First-principles data

Task: estimate the HSE06 result for Pt3B2 (R-3c) (remark: doubtful: it includes the strain energy of another functional's geometry).
Answer: ΔHf -0.33 eV/atom

Task: estimate the HSE06 result for Hf2W (I4/mmm).
Answer: ΔHf 0.20 eV/atom